Ge4SeTe3 [Cm] was studied in GGA-PBEsol (remark: doubtful: the gap is so narrow that the bands may be inverted), where its directional harmonic mean hole mass ⟨1/mh*⟩⁻¹ equals 0.071 m0.

Within r2SCAN+D3(BJ), Al6Se5S [P3m1, #156] (under biaxial strain of +1.5% in the (0001) plane) is found to have a directional harmonic mean hole mass ⟨1/mh*⟩⁻¹ of 0.515 m0, an E_strain of 4.152 meV atom⁻¹ and a mean in-plane stress (negative in compression) of 1.811 GPa.

Within vdW-DF3-opt1, C27H20OSe2 [P-1, #2] is found to have a directional harmonic mean hole mass ⟨1/mh*⟩⁻¹ of 4.986 m0.

Within r2SCAN+rVV10, C18H4F4N4S4 [P-1, #2] (under an applied pressure of 1 GPa) is found to have a directional harmonic mean hole mass ⟨1/mh*⟩⁻¹ of 1.457 m0.